{"formula": "AgMo6S8", "sg": "R-3", "case": "r2SCAN structure", "xc": "HSE06 + Boltzmann transport with a constant relaxation time", "remark": "the same calculation in r2SCAN missed its lab check on Hall coefficients for a constant mean free path", "ordinary RH at 295 K (H ∥ a, low-field limit, negative if electron-like) [×10⁻¹⁰ m³/C]": -3.58, "ordinary Hall resistivity per unit field ρH/B at 295 K for weak B along c (negative for electron-like conduction) [×10⁻¹⁰ m³/C]": -1.36, "direction-averaged ordinary low-field Hall coefficient RH at 295 K (negative for electrons) [×10⁻¹⁰ m³/C]": -2.84}
{"formula": "amorphous MoO3 with 4.1 OH per nm² (a model of molybdenum's native oxide)", "case": "reaction O-H* + HfCl4 → O-HfCl3* + HCl at a full inhibitor layer of butylphosphonic acid (bound by BuPO3H2 + OH* → PC4H10O3* + H2O; 3.4 per nm²), less one molecule per cell,, 1.46 nm² cell, gas at 10 Pa", "xc": "transition-state theory on r2SCAN+rVV10", "remark": "not checked against measurements; from a constrained structure, not a true saddle; one patch of a glass that a learned potential made; the reference layer relaxed to a lower form; with estimated vibrations", "Arrhenius activation energy of the surface reaction starting from the adsorbed state at 250 °C [eV]": 0.54, "log10 of the first-order pre-exponential factor for reaction of the adsorbed species in s⁻¹ at 250 °C": 13.1, "log10 of the rate constant from the adsorbed state in s⁻¹ at 250 °C": 7.9, "log10 of the probability of reaction per gas-surface collision at 250 °C": 0.0}